First-principles data

Within DFT (r2SCAN), HoOH (F-43m) is found to have a largest spin moment on one atom of 3.897 μB, a Poisson's ratio (Hill average) of 0.257, a longitudinal speed of sound in a polycrystal of 5.391 km/s, a transverse speed of sound in a polycrystal of 3.082 km/s and an elastic Debye temperature of 444.2 K.
Within DFT (r2SCAN), dysprosium orthoarsenate (I4$_1$/amd, #141) is found to have a largest spin moment on one atom of 4.920 μB.